{"formula": "In7 Pd3", "sg": "Im3̄m, cubic", "case": "Cd_In (4-fold site), 1 out of 28", "xc": "AM05", "remark": "doubtful: it includes the strain energy of another functional's geometry", "substitutional energy [eV]": 0.27}
{"formula": "Al1 Cu4 Ti3", "sg": "Pmm2, orthorhombic", "case": "Ge_Al, 1 out of 4", "xc": "HSE", "substitutional energy [eV]": 0.07}
{"formula": "Hf2 N4 Ti1 Zr1", "sg": "R3̄m, rhombohedral", "case": "W_Hf, 1 out of 8", "xc": "r2SCAN+D3(BJ)-ATM", "substitutional energy [eV]": 3.84}
{"formula": "MgZnSeTe", "sg": "R3m", "case": "Sb substituting for Se, 1 in 7", "xc": "HSE", "remark": "doubtful: it includes the strain energy of another functional's geometry", "substitutional energy [eV]": 3.21}
{"formula": "Ag3 Al2 Au8", "sg": "Cmmm, orthorhombic", "case": "Si_Al, 1 out of 4", "xc": "r²SCAN", "substitutional energy [eV]": 1.10}
{"formula": "H-phase Ti₂AlN", "case": "Na_Ti, 1 out of 16", "xc": "OFR2", "remark": "doubtful: it includes the strain energy of another functional's geometry", "substitutional energy [eV]": 3.32}
{"formula": "Cu3 Sr5", "sg": "Fmmm, orthorhombic", "case": "Pd_Cu (8-fold site), 1 out of 12", "xc": "r2SCAN+rVV10", "substitutional energy [eV]": -1.36}
{"formula": "Rb2InBiBr6", "sg": "R3", "case": "Sr substituting for Rb (site 1 of 2), 1 in 6", "xc": "HSE", "remark": "doubtful: it includes the strain energy of another functional's geometry", "substitutional energy [eV]": -0.18}
{"formula": "C1 In1 Ti1 V1", "sg": "P3̄m1, trigonal", "case": "Zn_In, 1 out of 8", "xc": "HSE", "substitutional energy [eV]": 0.10}
{"formula": "Ba4 Br1 F1 N2", "sg": "R3̄m, rhombohedral", "case": "C_N, 1 out of 8", "xc": "r2SCAN+D3(BJ)", "substitutional energy [eV]": 3.62}
{"formula": "Hf2 S5 Se1 Sn1", "sg": "P3m1, trigonal", "case": "Te_Se, 1 out of 4", "xc": "mBEEF", "remark": "doubtful: it includes the strain energy of another functional's geometry", "substitutional energy [eV]": 0.87}
{"formula": "WMo3S2Se6", "sg": "Pm", "case": "Ta substituting for Mo (site 2 of 3), 1 in 6", "xc": "rVV10", "substitutional energy [eV]": -0.22}